compound; symmetry; theory; remark; formation energy [eV per atom]
Sn4Cu3Au; P-3m1; PBE; -; -0.07
Sc5AlN6; C2/m; PW91; doubtful: it includes the strain energy of another functional's geometry; -1.80
HfZr3C3N; Amm2; PBE; -; -1.19
Pd2Au; Cmcm; MACE-MPA-0 (machine-learned potential); -; -0.06
CoPtGeSi; Pmn2_1; r²SCAN+rVV10; doubtful: it includes the strain energy of another functional's geometry; -0.44
HfTaN2; P-6m2; r²SCAN; -; -1.59
InGaAlAs3; P3m1; PBEsol; -; -0.29
CoFe; Pm-3m; PBEsol; doubtful; 0.44